First-principles data

| compound | symmetry | theory | bulk modulus [GPa] |
|---|---|---|---|
| Zn6HgS6Se | R3m | Stillinger-Weber (force field) | 81 |
| Ta₄W₂Mo₃ | P-3m1, trigonal | EAM (force field) | 232 |
| TiSiO₄ | P2/c, monoclinic | DFT-r2SCAN | 275 |
| Ni₂GeSb | P-6m2, hexagonal | DFT-HSE06 | 138 |
| Sr₂ZnNAs | P2₁/m, monoclinic | PET-OMat-S (machine-learned potential) | 51 |
| Co3PtGeSi3 | R3 | PET-OMat-S (machine-learned potential) | 191 |
| Ba₂CdO₃ | C2/c, monoclinic | MACE-MPA-0 (machine-learned potential) | 54 |
| ordered Ba₀.₂Ca₀.₈Te | C2/m, monoclinic | MACE-MPA-0 (machine-learned potential) | 34 |